Calculated properties

r2SCAN+rVV10 gives the reaction GaH(g) → GaH* (adsorption of a growth species) on clean InN(11-20) (1.40 nm² cell) (remark: not checked against measurements) an adsorption energy (negative values indicate binding) of -2.95 eV.